According to SevenNet-l3i5 (machine-learned potential), orthorhombic ZnLiCu2La4Si4 in Imm2 has a Debye temperature from elastic constants of 292.4 K.
At the r2SCAN0+SOC level, monoclinic Cd8S6TeSe in Pm (constrained to the Hg8S6TeSe lattice) shows a calculated energy gap of 2.73 eV.
According to hybrid DFT (HSE06), LaNi4Ga in Cmmm (remark: without LO-TO splitting) has a highest optical phonon frequency at Γ of 279 cm⁻¹.
At the r2SCAN+D3(BJ)-ATM+SOC level, orthorhombic MoNb2W6Ta3 in Immm shows an E_f of -0.08 eV/atom.
According to DFT (PBEsol), Pb3Sn3S2Se4 in P-3m1 (+2.25% uniaxial strain along [1-100]) has a lowest Γ-point phonon frequency excluding acoustic modes (imaginary reported as negative) of 17.19 cm⁻¹.
At the optPBE-vdW level, hexagonal GeSe2 in P6_3mc shows a cell volume per atom of 24.2 A^3/atom.
At the DFT (r2SCAN) level, tetragonal InK3I4 in I4/mmm (+1% [100] uniaxial strain) shows a calculated energy gap of 2.56 eV.
At the SevenNet-l3i5 (machine-learned potential) level, tetragonal Cu3SrO4 in P4/mmm shows a C44 of 16.75 GPa, a ν (Hill average) of 0.306, a polycrystalline longitudinal sound velocity of 5.063 km s⁻¹, a v_t (polycrystal) of 2.675 km s⁻¹ and a Debye temperature from elastic constants of 371.3 K.
At the DFT (r2SCAN) level, orthorhombic IrAgNiCo in Pmm2 (-0.5% [010] uniaxial strain) (remark: without LO-TO splitting) shows a highest optical phonon frequency at Γ of 248 cm⁻¹.
According to MACE-MPA-0 (machine-learned potential), BeCd2Zn5Se8 in R3m has a polycrystalline shear modulus in the Voigt-Reuss-Hill approximation of 21.74 GPa, a VRH Young's modulus of 57.53 GPa, a C11 of 87.48 GPa, a C12 of 39.03 GPa, a C13 of 31.99 GPa and a C33 of 106.8 GPa.
According to hybrid DFT (HSE06), rhombohedral MgPdF6 in R-3 (constrained to the PdZnF6 lattice) has a calculated lowest direct band-gap energy E_dir of 4.066 eV.
According to DFT (r2SCAN), tetragonal Zn2GaZr in I4/mmm has a cell volume per atom of 16.9 A^3/atom.